Calculated properties

Mo3InTe3 (P63/m)
functional: r2SCAN
remark: without LO-TO splitting
ω_max(Γ): 277 cm-1

AgBrINa (R3m, No. 160)
functional: PBE+D3(BJ)
volume per atom: 27.5 Å3/atom

MnFeF4 (Cmmm)
functional: MACE-MPA-0 (machine-learned potential)
B_0: 82 GPa

B1 OZn
functional: LDA
calculated band gap: 0.68 eV
expt.: OZn (phase not stated): band gap 3.2 eV (probably optical gap)